DFT results

crystal & symmetry & case & method & remark & result \\
\hline
InGaZnO$_4$ quenched into the amorphous state at 270 K ps⁻¹ & - & Ga atom (bonded to 5 O; 3.53 Å from the defect) at an O vacancy holding two H (charge 0; as two H on metals; the missing O was bonded to 3 Zn; nearest metals Zn at 1.6 Å, Zn at 2.1 Å, Zn at 2.3 Å, Zn at 3.1 Å and In at 3.7 Å) & LAK on r2SCAN geometries & such values missed their lab check; a learned potential made the glass & quadrupole coupling C_Q of ⁷¹Ga 13.3 MHz \\
gas-phase dissociation Ru(C2Me2)(CO)3⁺ → Ru(CO)3 + MeC≡CMe⁺ & - & C2Me2: 2-butyne & ωB97M-V//ωB97X-D3(BJ) & not checked against measurements; far from the other functionals & dissociation energy at 0 K 4.02 eV \\
the reaction CF3* → CF2* + F* on Ru(0001) & - & - & RPBE//rev-vdW-DF2 & not checked against measurements & reaction energy (each species adsorbed separately) -0.40 eV \\
CHCHCHC_ads → CHCHCC_ads + H_ads on aluminum-terminated Al$_3$Ti(110) & - & - & RPBE//rev-vdW-DF2 & - & activation barrier from the adsorbed reactant 1.16 eV \\
4H-SiC & P6$_3$mc & Cr substituting for Si (Cr$_{Si}$), 4H polytype, charge -2, spin 2, on the quasi-cubic site of Si, about C3v symmetry, nucleus: Cr with 4 C at 2.05 to 2.07 Å, part of the defect and with the most spin & PBEsol on HSE06 geometries & - & net spin on the atom (in its Voronoi cell) 3.013 electrons \\
ZnTe & F-43m & Au on Zn's site & r2SCAN+rVV10 with HSE06 band edges & this method missed its lab check & highest stable charge 0.00 e; lowest stable charge -1 e \\
rutile cell of 8 TiO$_2$ formula units in which 1 Zn and 2 Ta occupy Ti sites & - & lowest arrangement found, stress-free, space group Imm2, the ideal rutile cell's axes a ≤ b & PBEsol on r2SCAN+rVV10 geometries & not checked against measurements & mean Born effective charge of Zn along a 2.57 e; mean Born effective charge of Zn along b 2.57 e; mean Born effective charge of Zn along c 2.88 e; mean Born effective charge of O along a -3.00 e; mean Born effective charge of O along b -3.00 e; mean Born effective charge of O along c -3.40 e \\
reaction Pt(CH$_3$)$_2$(CO)* → Pt(CH$_3$)$_2$* + CO* on Si-terminated PtSi(011) (axes b < a < c) & - & - & r2SCAN+rVV10//rev-vdW-DF2 & this method puts whole depositions too far uphill; a pose with a barely broken bond is lower & reaction energy (each species adsorbed separately) -0.03 eV \\